Q: What does HSE06 give for Cl_Se point defect in suspended monolayer 1T-ZrSe2 (remark: a shallow level, mostly set by the cell's size; depends on the cell's size; such values missed their lab check)?
A: The donor level (+1/0) above Ev is 1.01 eV, the donor level (+1/0) below Ec is 0.20 eV and the position of the +1/0 defect transition level relative to E_vac is -5.17 eV.

Q: What does rev-vdW-DF2 give for AlClF2* → AlF2* + Cl* on the Al-terminated Al3Ta(110) surface?
A: The d(Al–Cl) at the transition state for the bond being cleaved is 5.13 Å, the abs(ν_imag) at the TS, rigid slab is 26 cm-1, the Bader charge on the adsorbate in the transition state (net) is -1.23 e and the zero-point energy correction to the forward activation energy is -0.01 eV.

Q: What does RPBE on rescaled r²SCAN geometries give for a free-standing [110] nanowire (d = 1.2 nm) of cubic RhAl (space group Pm-3m, cubic) (36 atoms per unit cell, composition Al18Rh18) (remark: this method missed its lab check on elements' work functions)?
A: The work function Φ is 4.13 eV.

Q: What does ωB97M-V//ωB97X-D3(BJ) give for the gas-phase dissociation Ir(thd) → Ir + thd (thd: 2,2,6,6-tetramethyl-3,5-heptanedionato) (remark: not checked against measurements; includes a large, rough spin-orbit shift)?
A: The BDE at 0 K is 3.20 eV.

Q: What does scalar-relativistic MP2 give for an isolated pair of neutral Li and V atoms (lowest electronic state found, relative to the separate atoms) (remark: not checked against measurements)?
A: The interaction energy at a separation of 0.7 Å is 69.18 eV, the interaction energy at a separation of 0.8 Å is 43.39 eV, the interaction energy at a separation of 0.9 Å is 27.13 eV, the interaction energy at a separation of 1 Å is 17.19 eV, the interaction energy at a separation of 1.1 Å is 11.29 eV and the interaction energy at a separation of 1.2 Å is 7.836 eV.

Q: What does r2SCAN give for an In atom (bonded to 5 O; to 6 O without the defect; 3.33 Å from the defect) at an O vacancy holding two H (charge +2; as one H on metal and a hydroxyl; the missing O was bonded to 3 In and 1 Ga; nearest metals Ga at 1.8 Å, In at 2.3 Å, In at 2.3 Å, In at 2.3 Å and In at 3.5 Å) in non-crystalline In–Ga–Zn oxide with [In]:[Ga]:[Zn] = 5:1:3 (remark: not checked against measurements; a learned potential made the glass; without the cell's charged background, about 0.2 eV higher per unit of positive charge; with the core hole its sign may differ)?
A: The In 1s BE shift (initial state only) vs. mean In BE of the defect-free film is 0.34 eV and the In 1s binding energy shift in the initial-state approximation, relative to the same atom without the defect is 0.27 eV.

Task: estimate the HSE06 ΔSCF on r²SCAN+rVV10 geometries result for a C atom (in a molecule with no bond to the surface; bonded to 2 H and 2 C; 1.3 Å below the adsorbate-free surface's top heavy atom) of intact adsorbed BuSH on amorphous SiO2 surface at a coverage of 4.1 OH per nm² (θ = 0.69 nm⁻²) (remark: not checked against measurements; one small patch, and a learned potential made the glass; the surface is metastable, as it has a lower form).
Answer: core-level C 1s binding-energy shift (relative to C bonded to 2 H and 2 C in gaseous BuSH, 1.52 and 1.53 Å from its heavy neighbours) -0.84 eV

Task: estimate the optB88-vdW//rev-vdW-DF2 result for the reaction Al(CH3)3* + ScBr3* → Al(CH3)3Br* + ScBr2* on Al/Sc-terminated Al3Sc(111) (remark: the same calculation in rev-vdW-DF2 missed its lab check; the saddle is only one stage's, and another may be higher; DFT didn't follow the whole path; the top lies below the separated reactants or products).
Answer: activation energy relative to the separately adsorbed reactants 0.66 eV